First-principles data

| Crystal | Space group | Case | Theory | Result |
|---|---|---|---|---|
| Al₃Ga₄N₄As₃ | Imm2 | - | r2SCAN | DOS near EF (about ±0.4 eV) 0.074 states/eV per atom; shear modulus (VRH average) 71.42 GPa; VRH-averaged elastic modulus E 180.3 GPa; Poisson's ratio (Voigt–Reuss–Hill average) 0.263; empirically predicted hardness HV 10.78 GPa; longitudinal wave speed cL in a polycrystal 6.625 km s⁻¹ |
| Ni₆PdFe₅ | Cmmm | -4.5% uniaxial strain along [100], other dimensions held | PBEsol | DOS near EF (about ±0.4 eV) 0.914 states/eV per atom; spin polarization ratio near the Fermi energy -30.89 %; largest local magnetic moment (spin contribution) 2.603 Bohr magnetons; energy relative to the unstrained structure 21.05 meV atom⁻¹; uniaxial stress σ (positive in tension) -13.06 GPa |
| YCaSe₂ | R-3m | - | PBEsol | DOS near EF (about ±0.4 eV) 0.350 states/eV per atom; energy relative to the ordered P4/mmm structure -2.961 meV atom⁻¹ |
| RuMoNb₆ | Cmmm | - | vdW-DF-cx | DOS near EF (about ±0.4 eV) 0.759 states/eV per atom |
| Hf₂NbCr₃N₆ | P3m1 | - | PBEsol | DOS near EF (about ±0.4 eV) 0.411 states/eV per atom; spin polarization ratio near the Fermi energy 13.96 %; largest local magnetic moment (spin contribution) 2.387 Bohr magnetons |
| Ir3Ge7-type Mo₃Sb₇ | - | -1% uniaxial strain along [001] | LDA | DOS near EF (about ±0.4 eV) 0.829 states/eV per atom |
| Pd₄Hf₈As₃P | Cm | - | r2SCAN | DOS near EF (about ±0.4 eV) 0.530 states/eV per atom |
| MgFePdPt | Pmma | Pmma order with 75% unlike pairs | TM | DOS near EF (about ±0.4 eV) 0.587 states/eV per atom; spin polarization ratio near the Fermi energy -56.85 %; largest local magnetic moment (spin contribution) 3.139 Bohr magnetons |
| Ni₄RuCo₃Si₄ | P-1 | +1% biaxial strain in the (100) plane | LDA | DOS near EF (about ±0.4 eV) 0.801 states/eV per atom |
| In₃CdZn₂Sr₃Ba₃ | Imm2 | - | r²SCAN+D3(BJ) | DOS near EF (about ±0.4 eV) 0.691 states/eV per atom |
| Co₇Cu₅ | P3m1 | on the lattice of Ru5Co7 | PBEsol | DOS near EF (about ±0.4 eV) 0.922 states/eV per atom; spin polarization ratio near the Fermi energy -62.24 %; largest local magnetic moment (spin contribution) 1.804 Bohr magnetons |
| MoW₂NbS₈ | P3m1 | -2.4% uniaxial strain along [1-100] | N12 | DOS near EF (about ±0.4 eV) 0.203 states/eV per atom |